First-principles data

- low-density non-crystalline InGaZnO$_4$ (mass density 5.53 g/cm³), O atom (neighbours Ga at 1.85 Å (which has 4 O), In at 2.07 Å (4 O), In at 2.16 Å (5 O); 2.84 Å from the defect) at an O vacancy (charge +2; the missing O was bonded to 1 In, 1 Ga and 1 Zn; nearest metals Ga at 1.8 Å, Zn at 1.8 Å, In at 2.2 Å, Zn at 2.8 Å and Zn at 3.3 Å), broadened by 1 eV, energy scale aligned to the experimental peak of ZnO: r²SCAN with half a core hole (remark: not checked against measurements; a learned potential made the glass) O K-edge XANES peak height (absolute cross section, peak 1 of 4) 0.86 Mb, peak absorption cross section at the oxygen K edge (2nd peak out of 4) 1.06 Mb, σ$_{peak}$ (O K-edge XAS, peak 3 of 4) 0.65 Mb, O K-edge XAS peak cross-section (peak 4 of 4) 0.52 Mb